formula & case & method & remark & offset ΔQ of the potential energy curve minima for charge states -2 and -3 [amu^½ Å] & peak atomic displacement for the -2/-3 charge-state pair [angstrom] \\
\hline
monoclinic HfO$_2$ & Au$_{\mathrm{Hf}}$, overall spin moment 1 μB when the defect charge is -2, 0 μB when it is -3 & DD-r2SCAN & it has rearranged away from the named sites & 13.47 & 0.89 \\